Simulation summary

r²SCAN+rVV10 predicts that Cs3LaPm2S6 [C2/m] has a mean Bader basin volume (Cs) of 36.7 Å³, a mean Bader basin volume (La) of 21.4 Å³, a mean Bader basin volume (Pm) of 18.9 Å³ and a mean Bader basin volume (S) of 33.8 Å³.
r²SCAN+rVV10 gives Sr5SiSb2 [Pnma] a mean Bader basin volume (Sr) of 23.0 Å³, a mean Bader basin volume (Si) of 52.5 Å³ and a mean Bader basin volume (Sb) of 58.2 Å³.
r²SCAN+U predicts that NiSnTeO6 [P-31c] has a mean Bader basin volume (Ni) of 9.7 Å³, a mean Bader basin volume (Sn) of 9.9 Å³, a mean Bader basin volume (Te) of 8.5 Å³ and a mean Bader basin volume (O) of 12.5 Å³.
r2SCAN meta-GGA gives CaFeOSe [Cmc2₁, No. 36] a mean Bader basin volume (Ca) of 13.2 Å³, a mean Bader basin volume (Fe) of 13.1 Å³, a mean Bader basin volume (O) of 14.9 Å³ and a mean Bader basin volume (Se) of 33.9 Å³.
r2SCAN meta-GGA gives K2LiAlCl6 [Fm-3m] a mean Bader basin volume (K) of 21.5 Å³, a mean Bader basin volume (Li) of 3.7 Å³, a mean Bader basin volume (Al) of 4.2 Å³ and a mean Bader basin volume (Cl) of 30.1 Å³.
r2SCAN meta-GGA predicts that Li6NICl2 [C2/m] has a mean Bader basin volume (Li) of 3.9 Å³, a mean Bader basin volume (N) of 33.9 Å³, a mean Bader basin volume (I) of 53.9 Å³ and a mean Bader basin volume (Cl) of 37.1 Å³.
r2SCAN meta-GGA gives LaAg₄Ga₂ [Cmmm, No. 65] a mean Bader basin volume (La) of 23.4 Å³, a mean Bader basin volume (Ag) of 19.9 Å³ and a mean Bader basin volume (Ga) of 18.6 Å³.
r²SCAN+rVV10 predicts that Sr₃InO [C2/m, No. 12] has a mean Bader basin volume (Sr) of 27.7 Å³, a mean Bader basin volume (In) of 64.4 Å³ and a mean Bader basin volume (O) of 22.3 Å³.
r2SCAN meta-GGA gives Sc₅NiTe₂ [Pbam, No. 55] a mean Bader basin volume (Sc) of 13.9 Å³, a mean Bader basin volume (Ni) of 31.6 Å³ and a mean Bader basin volume (Te) of 37.3 Å³.
r2SCAN meta-GGA predicts that SrYSi₃ [Cmcm, No. 63] has a mean Bader basin volume (Sr) of 21.1 Å³, a mean Bader basin volume (Y) of 16.6 Å³ and a mean Bader basin volume (Si) of 24.7 Å³.
r2SCAN meta-GGA predicts that TaNbWRu [F4̄3m, No. 216] has a mean Bader basin volume (Ta) of 14.2 Å³, a mean Bader basin volume (Nb) of 13.3 Å³, a mean Bader basin volume (W) of 19.0 Å³ and a mean Bader basin volume (Ru) of 18.5 Å³.
r2SCAN meta-GGA predicts that VCr2Pt9 [P4/mmm] has a mean Bader basin volume (V) of 9.0 Å³, a mean Bader basin volume (Cr) of 9.5 Å³ and a mean Bader basin volume (Pt) of 16.6 Å³.
r2SCAN meta-GGA predicts that La₂PtCu₃Ga₄ [P4̄m2, No. 115] has a mean Bader basin volume (La) of 21.7 Å³, a mean Bader basin volume (Pt) of 23.9 Å³, a mean Bader basin volume (Cu) of 16.6 Å³ and a mean Bader basin volume (Ga) of 17.2 Å³.
r2SCAN meta-GGA gives Ba₁₄SrIr [Imm2, No. 44] a mean Bader basin volume (Ba) of 60.6 Å³, a mean Bader basin volume (Sr) of 71.7 Å³ and a mean Bader basin volume (Ir) of 47.5 Å³.
r²SCAN+U predicts that AcPuO₄(OH)₂ [P1̄, No. 2] has a mean Bader basin volume (Ac) of 21.9 Å³, a mean Bader basin volume (Pu) of 13.4 Å³, a mean Bader basin volume (O) of 14.6 Å³ and a mean Bader basin volume (H) of 1.7 Å³.
r2SCAN meta-GGA predicts that CaRuO₄ [P1̄, No. 2] has a mean Bader basin volume (Ca) of 11.6 Å³, a mean Bader basin volume (Ru) of 10.5 Å³ and a mean Bader basin volume (O) of 13.6 Å³.
r2SCAN meta-GGA gives Chevrel-type NpMo₆Se₈ a mean Bader basin volume (Np) of 22.4 Å³, a mean Bader basin volume (Mo) of 14.2 Å³ and a mean Bader basin volume (Se) of 25.7 Å³.
r²SCAN+rVV10 predicts that C₁₀H₁₂O₂S₄W [P1̄, No. 2] has a mean Bader basin volume (W) of 14.2 Å³, a mean Bader basin volume (H) of 6.6 Å³, a mean Bader basin volume (C) of 10.2 Å³, a mean Bader basin volume (O) of 19.9 Å³ and a mean Bader basin volume (S) of 27.4 Å³.
r²SCAN+rVV10 predicts that C₁₂H₁₆Br₂CuN₂O₃ [P1̄, No. 2] has a mean Bader basin volume (N) of 12.8 Å³, a mean Bader basin volume (H) of 5.4 Å³, a mean Bader basin volume (Cu) of 10.5 Å³, a mean Bader basin volume (C) of 10.3 Å³, a mean Bader basin volume (O) of 16.1 Å³ and a mean Bader basin volume (Br) of 39.0 Å³.
r²SCAN+rVV10 predicts that Sc₃AsTe₃ [P6₃/m, No. 176] has a mean Bader basin volume (Sc) of 11.5 Å³, a mean Bader basin volume (As) of 31.4 Å³ and a mean Bader basin volume (Te) of 43.4 Å³.
r2SCAN meta-GGA gives W₂Fe₅SiB₂ [P4/mbm, No. 127] a mean Bader basin volume (W) of 13.3 Å³, a mean Bader basin volume (Fe) of 10.0 Å³, a mean Bader basin volume (Si) of 10.9 Å³ and a mean Bader basin volume (B) of 7.5 Å³.
r²SCAN+rVV10 predicts that La₈SnBi₅ [I4̄, No. 82] has a mean Bader basin volume (La) of 26.7 Å³, a mean Bader basin volume (Sn) of 43.2 Å³ and a mean Bader basin volume (Bi) of 44.2 Å³.
r2SCAN meta-GGA predicts that Sr₂IrInC [P4/mmm, No. 123] has a mean Bader basin volume (Sr) of 19.1 Å³, a mean Bader basin volume (Ir) of 30.5 Å³, a mean Bader basin volume (In) of 37.1 Å³ and a mean Bader basin volume (C) of 14.0 Å³.
r2SCAN meta-GGA predicts that Y₆GaS₄ [Cmcm, No. 63] has a mean Bader basin volume (Y) of 17.4 Å³, a mean Bader basin volume (Ga) of 38.8 Å³ and a mean Bader basin volume (S) of 26.9 Å³.
r²SCAN+rVV10 gives Cs₄ThNp₃Se₈ [R3̄m, No. 166] a mean Bader basin volume (Cs) of 37.8 Å³, a mean Bader basin volume (Th) of 22.9 Å³, a mean Bader basin volume (Np) of 22.9 Å³ and a mean Bader basin volume (Se) of 37.1 Å³.
r2SCAN meta-GGA gives Hf2TlC [P63/mmc] a mean Bader basin volume (Hf) of 14.1 Å³, a mean Bader basin volume (Tl) of 28.5 Å³ and a mean Bader basin volume (C) of 14.4 Å³.
r²SCAN+U predicts that Li₂Mg₂MnFe(PO₄)₄ [P1, No. 1] has a mean Bader basin volume (Li) of 3.2 Å³, a mean Bader basin volume (Mg) of 4.7 Å³, a mean Bader basin volume (Mn) of 8.5 Å³, a mean Bader basin volume (Fe) of 8.1 Å³, a mean Bader basin volume (P) of 2.7 Å³ and a mean Bader basin volume (O) of 14.8 Å³.
r²SCAN+rVV10 gives RbCdGeP2 [P-1] a mean Bader basin volume (Rb) of 27.8 Å³, a mean Bader basin volume (Cd) of 21.2 Å³, a mean Bader basin volume (Ge) of 17.2 Å³ and a mean Bader basin volume (P) of 30.9 Å³.
r²SCAN+U gives Sr₂MnAsO₆ [I4/m, No. 87] a mean Bader basin volume (Sr) of 15.0 Å³, a mean Bader basin volume (Mn) of 7.7 Å³, a mean Bader basin volume (As) of 5.9 Å³ and a mean Bader basin volume (O) of 11.9 Å³.
r2SCAN meta-GGA predicts that Sc₈As₃PS₄ [R3̄m, No. 166] has a mean Bader basin volume (Sc) of 10.8 Å³, a mean Bader basin volume (As) of 28.5 Å³, a mean Bader basin volume (P) of 27.2 Å³ and a mean Bader basin volume (S) of 25.8 Å³.
r²SCAN+rVV10 predicts that C22H12S [P21] has a mean Bader basin volume (C) of 10.3 Å³, a mean Bader basin volume (H) of 6.4 Å³ and a mean Bader basin volume (S) of 25.3 Å³.
r2SCAN meta-GGA gives Pd₆SiBi₂ [Immm, No. 71] a mean Bader basin volume (Pd) of 18.9 Å³, a mean Bader basin volume (Si) of 10.0 Å³ and a mean Bader basin volume (Bi) of 23.0 Å³.